orthorhombic Mo2C (space group #60), vacancy-mediated migration of Na, on the Mo site, paired with a V_Mo, axes a < c < b | r²SCAN | Bader charge on Na at the saddle point 0.77 e | magnetic moment of Na at the transition state 0 μ_B | V_rel (saddle point) 1.3 Å³ | shortest Na–C separation in the transition-state geometry 2.21 angstrom | shortest Na–Mo separation in the transition-state geometry 2.80 angstrom
hexagonal TaN (space group #187), vacancy-mediated migration of Na, replacing tantalum, with a tantalum-site vacancy as its partner | r²SCAN (remark: a structure wasn't relaxed in its final electronic state) | Bader charge on Na at the saddle point 0.77 e | magnetic moment of Na at the transition state 0.04 μ_B | V_rel (saddle point) -4.5 Å³ | shortest Na–N separation in the transition-state geometry 2.16 angstrom | shortest Na–Ta separation in the transition-state geometry 2.46 angstrom
hexagonal Pd2Si (space group #189), interstitial Na diffusion | r²SCAN | Bader charge of Na in the lowest-energy configuration 0.76 e | magnetic moment of the sodium atom in the minimum-energy configuration 0 μ_B | ground-state relaxation volume 20.6 Å³ | nearest sodium-palladium separation in the lowest-energy state 2.56 angstrom | nearest sodium-silicon separation in the lowest-energy state 2.75 angstrom
ZnO, Li interstitial neighboring a Na substitutional on Zn, charge 0, atom: Na with 4 O at 2.13 to 2.26 Å and 1 Li at 2.41 Å, part of the defect | r²SCAN | ground-state q_Bader(Na) 0.84 e